Calculated properties

trigonal Cl$_{6}$Cs$_{2}$Th in P-3m1, V$_\text{Cl}^{0}$, simulation box of 27 atoms | r2SCAN | total spin magnetic moment of the cell: 1 Bohr magnetons | largest single-site spin moment (m$_{max}$): 0.290 Bohr magnetons
orthorhombic MoS$_{3}$SeV in Pmm2, Vac$_\text{S}^{0}$ (site 2 of 3), 24-atom supercell, referenced to the pure elements | LDA (remark: doubtful: it includes the strain energy of another functional's geometry) | formation energy: 2.68 eV
hexagonal Au$_{2}$Sn$_{2}$Zn$_{3}$ in P6$_{3}$/mmc, O$_\text{i}^{0}$, 42-atom supercell, referenced to the pure elements | vdW-DF-C09 (remark: doubtful: it includes the strain energy of another functional's geometry) | formation energy: -1.78 eV
orthorhombic CdCs$_{2}$S$_{2}$ in Ibam, Cu$_\text{Cd}$, 1/6 substitution | r2SCAN | total spin magnetic moment of the cell: 1 Bohr magnetons | largest single-site spin moment (m$_{max}$): 0.424 Bohr magnetons
triclinic FeGe$_{5}$N$_{6}$O$_{3}$ in P1, far configuration | r2SCAN | total spin magnetic moment of the cell: 8 Bohr magnetons | largest single-site spin moment (m$_{max}$): 3.104 Bohr magnetons | pair interaction energy E$_{int}$ (negative values indicate attraction): -0.072 eV
BaPdAg2In4 in R-3m, (10-10) surface, 5.4 Å film | PBEsol | work function φ: 3.65 eV
V4AuC2S in P-6m2, neutral S vacancy, 32-atom cell, from the pure elements | r2SCAN | formation energy: 2.16 eV
w-AlN, Pt$_\text{Al}$, 1/36 substitution | SOGGA | total spin magnetic moment of the cell: 3 Bohr magnetons | largest single-site spin moment (m$_{max}$): 1.307 Bohr magnetons
Pb3Mn3P2TeO14 in P321, N substituting for P, 1 in 4 | r2SCAN (remark: not the ground state) | total spin magnetic moment of the cell: 30 Bohr magnetons | largest single-site spin moment (m$_{max}$): 4.206 Bohr magnetons
trigonal Sb$_{2}$VZr$_{6}$ in P31m, H$_\text{i}^{0}$, simulation box of 27 atoms | PBEsol | density of states N(E) averaged over approximately E$_{F}$ ± 0.4 eV: 0.839 states/eV per atom
tetragonal Cu$_{3}$Pt$_{2}$ (001) surface in P4$_{2}$/m, 7.6 Å thick layer | r2SCAN | work function φ: 5.19 eV
Ca$_{2}$CdO$_{3}$, (001)-cut slab, ~10 Å slab cut parallel to {110} of the cubic parent structure, with Mg occupying the outermost Ca sites | HSE06 | calculated E$_{g}$ (direct): 2.335 eV
cubic GaNiPdTi in F-43m | PBEsol | density of states N(E) averaged over approximately E$_{F}$ ± 0.4 eV: 0.753 states/eV per atom
orthorhombic CuLaNiY (010) surface in Amm2, 11.3 Å thick layer | PBEsol | surface energy σ: 1.21 J/m^2
stannite Cu$_{2}$HgSiTe$_{4}$ in I-42m, Mo$_\text{Cu}$, 1/8 substitution | r2SCAN (remark: doubtful) | substitution energy: 2.87 eV
rhombohedral Br$_{2}$La in R3m | PBEsol+D3(BJ) | density of states N(E) averaged over approximately E$_{F}$ ± 0.2 eV: 1.450 states/eV per atom | average Fermi velocity: 1.152 10⁵ m/s
orthorhombic Ag$_{3}$Al$_{4}$Ba$_{2}$Ga in C222, Ca$_\text{Ba}$, 1/6 substitution | HSE06 | substitution energy: 0.01 eV
tetragonal HfN$_{2}$Zn in I-42d, V$_\text{N}^{0}$, 32-atom supercell, referenced to the pure elements | PBEsol | formation energy: 3.61 eV
monoclinic AgGaP$_{2}$Se$_{6}$ in C2 | HSE06+D3 | median optical transition energy: 5.714 eV
hexagonal Pt$_{2}$Sn$_{3}$ in P6$_{3}$/mmc, Fe$_\text{Pt}$, with 25% iron | HSE06 | density of states N(E) averaged over approximately E$_{F}$ ± 0.4 eV: 0.279 states/eV per atom | spin polarisation near the Fermi level: -0.95 % | total spin magnetic moment of the cell: 2.902 Bohr magnetons | largest single-site spin moment (m$_{max}$): 3.157 Bohr magnetons
tetragonal BaLa$_{2}$Zn$_{3}$ (101) surface in P4/mmm, 14.3 Å thick layer | r2SCAN | surface energy σ: 0.87 J/m^2
monoclinic MgSe$_{2}$Zn in Cm, V$_\text{Se}^{0}$ (site 5 of 8), 32-atom supercell, referenced to the pure elements | optB86b-vdW (remark: doubtful: it includes the strain energy of another functional's geometry) | formation energy: 3.39 eV
CaPd3Si2 in Imm2, Y substituting for Ca (site 2 of 2), 1 in 6 | HSE06 | density of states N(E) averaged over approximately E$_{F}$ ± 0.4 eV: 0.303 states/eV per atom
trigonal Pt$_{2}$S$_{8}$SnTi in P3m1, V$_\text{Pt}^{0}$ (site 2 of 2), 36-atom supercell, referenced to the pure elements | optB88-vdW (remark: doubtful: it includes the strain energy of another functional's geometry) | formation energy: 4.38 eV